compound & symmetry & expt. & method & resistivity at 300 K [μΩ cm] \\
\hline
TbZrPt$_6$ & Fm$\bar{3}$m, No. 225 & - & DFT (r2SCAN) & 11 \\
Ca$_2$YO$_3$ & Immm, No. 71 & - & DFT-PBEsol & 19 \\
SrNiIn$_4$ & Cmcm, No. 63 & - & DFT (r2SCAN) & 17 \\
SrPd$_2$Ge$_2$ & I4/mmm, No. 139 & - & DFT-PBEsol & 30 \\
Cu$_2$Ge & Pnma, No. 62 & - & DFT (r2SCAN) & 15 \\
TaNb$_4$C$_4$ & I4/m, No. 87 & - & DFT (r2SCAN) & 35 \\
ZrNbSi & Pnma, No. 62 & - & DFT (r2SCAN) & 38 \\
Er$_2$CuGa & P4/mmm, No. 123 & - & DFT (r2SCAN) & 37 \\
Ti$_2$NbSnN & Cmcm, No. 63 & - & DFT (r2SCAN) & 50 \\
La$_2$Rh$_3$Ga$_5$ & Ibam, No. 72 & - & DFT (r2SCAN) & 77 \\
MoP (molybdenum phosphide) & P$\bar{6}$m2, No. 187 & - & DFT-PBEsol & 10 \\
Rb2Rh3Te6 & C2/m & - & DFT (r2SCAN) & 293 \\
ZrNb2C2 & R-3m & - & DFT (r2SCAN) & 18 \\
Sr6CuAg & P-31c & - & DFT (r2SCAN) & 64 \\
Ir$_2$HfSi & Cmcm, No. 63 & - & DFT (r2SCAN) & 56 \\
TaGe2 & P6222 & resistivity = 70.5 μΩ cm (298 K) & DFT (r2SCAN) & 44 \\